With r²SCAN+rVV10, we obtain for the MgZnScAlSe5(11-20) surface (R3m, rhombohedral) a surface energy per unit area of 0.67 J/m^2.
Calculations on a (11-20) slab of PbNiO3 (lead nickel oxide) (R3c, rhombohedral) with r²SCAN yield a surface energy per unit area of 1.02 J/m^2.
Calculations on the (001) surface of BaCaCrF7 (P2/c) with r²SCAN yield a surface energy per unit area of 0.36 J/m^2.
With r²SCAN, we obtain for a (10-14) slab of Ba3Ir2O9 (barium iridium oxide) (R-3m, rhombohedral) a surface energy per unit area of 0.75 J/m^2.
With r²SCAN, we obtain for the intermetallic BaSn2(11-22) surface (P-3m1, trigonal) a surface energy per unit area of 0.51 J/m^2.
In experiments on TiO2 (rutile, P42/mnm), the mean surface energy is 2.2 J/m² (calorimetry). With r²SCAN, we obtain for a (3 1 0) slab of TiO2 (titanium oxide) (I-42d, tetragonal) a surface energy per unit area of 1.06 J/m^2.
Calculations on the ordered NbAs0.5P0.5(0 1 1) surface (Pmn2_1, orthorhombic) with PBEsol yield a surface energy per unit area of 1.64 J/m^2.
Calculations on the (10-10) surface of PdS2O7 (P63/m) with r²SCAN+rVV10 yield a surface energy per unit area of 0.04 J/m^2.
With r²SCAN, we obtain for a (1 1 1) slab of TaRu3B (tantalum ruthenium boride) (Pm-3m, cubic) a surface energy per unit area of 2.72 J/m^2.
Calculations on the Ba4Mn2TaSbO11F(1 1 0) surface (I4_1md, tetragonal) with r²SCAN yield a surface energy per unit area of 1.05 J/m^2.
With r²SCAN, we obtain for the (010) surface of Cs2Co3FeTe4 (P1) a surface energy per unit area of 0.30 J/m^2.
Calculations on a (1 0 -1) slab of BePdF6 (beryllium palladium fluoride) (P2_1/c, monoclinic) with r²SCAN yield a surface energy per unit area of 0.31 J/m^2.
With r²SCAN, we obtain for the (111) surface of LiVCoGe (F-43m) a surface energy per unit area of 1.13 J/m^2.
Calculations on the (111) surface of HfFe (Cmcm) with r²SCAN yield a surface energy per unit area of 1.99 J/m^2.
With r²SCAN, we obtain for the BaLaYHfO6(1 1 0) surface (P2_1, monoclinic) a surface energy per unit area of 1.18 J/m^2.
Calculations on a (1 0 1) slab of Ti3CrCo4Si4 (titanium chromium cobalt silicide) (Pm, monoclinic) with PBEsol yield a surface energy per unit area of 2.56 J/m^2.
Calculations on a (1 0 0) slab of K2NiP (potassium nickel phosphide) (Cmcm, orthorhombic) with r²SCAN yield a surface energy per unit area of 0.28 J/m^2.
Calculations on the (121) surface of ThMnAl (Imma) with r²SCAN yield a surface energy per unit area of 1.47 J/m^2.
Calculations on a (2 3 1) slab of Sr2ReO4 (strontium rhenium oxide) (I4/m, tetragonal) with r²SCAN yield a surface energy per unit area of 0.75 J/m^2.
Calculations on the SrYMnFeO6(10-14) surface (R3, rhombohedral) with r²SCAN+U (remark: may be polar) yield a surface energy per unit area of 1.29 J/m^2.
With r²SCAN, we obtain for a (0 3 1) slab of MgTi5Cr6Ge6 (magnesium titanium chromium germanide) (Amm2, orthorhombic) a surface energy per unit area of 1.85 J/m^2.
With r²SCAN, we obtain for the intermetallic Na2MgPb(1 0 0) surface (Cmcm, orthorhombic) a surface energy per unit area of 0.29 J/m^2.
Calculations on the ScMoFeRu3Ga2(1 1 2) surface (Cmme, orthorhombic) with PBEsol yield a surface energy per unit area of 2.36 J/m^2.
Calculations on the LiBH4(1 0 0) surface (P4_2/n, tetragonal) with r²SCAN (remark: perhaps lowered by a distortion) yield a surface energy per unit area of 0.13 J/m^2.
Calculations on the (111) surface of MgMnNi4 (F-43m) with r²SCAN yield a surface energy per unit area of 1.94 J/m^2.
With r²SCAN, we obtain for the intermetallic Y6Rh5Cu(0 2 1) surface (Cmmm, orthorhombic) a surface energy per unit area of 1.39 J/m^2.
With r²SCAN+rVV10, we obtain for the Th3P4-type Th3As4(4 1 1) surface (remark: may be polar) a surface energy per unit area of 1.48 J/m^2.
With r²SCAN+rVV10, we obtain for the Sb5B22N22H2Br7F2(0 1 7) surface (P1, triclinic) (remark: may be polar) a surface energy per unit area of 0.28 J/m^2.
With r²SCAN, we obtain for a (10-10) slab of Ta2OsC (tantalum osmium carbide) (P6_3/mmc, hexagonal) a surface energy per unit area of 2.25 J/m^2.
With r²SCAN, we obtain for a (1 1 0) slab of Pd8Si (palladium silicide) (I4/mmm, tetragonal) a surface energy per unit area of 1.45 J/m^2.
Calculations on the (21-30) surface of Cs3AuO (P63/mmc) with r²SCAN (remark: perhaps lowered by a distortion) yield a surface energy per unit area of 0.13 J/m^2.
Calculations on a (0 1 0) slab of CoRhGe (cobalt rhodium germanide) (Cmcm, orthorhombic) with r²SCAN yield a surface energy per unit area of 1.65 J/m^2.